Calculated properties

RPBE ΔSCF on r²SCAN+rVV10 geometries run on uncovered (111) face of copper, surface Cu atom (bonded to 9 Cu, and to Si of the adsorbate; level with the adsorbate-free surface's top heavy atom) beside reacted SiMeCl3 (split into CH3Cl2Si (on Cu) and Cl (on Cu)), surface coverage 1.14 nm⁻² (remark: its lab check passed, but had no case like this; other products may be lower) finished: core-level Cu 2p3/2 binding energy (from the Fermi level, calibrated to one measured line) = 933.24 eV, core-level Cu 2p3/2 binding-energy shift (relative to the substrate's own line) = 0.43 eV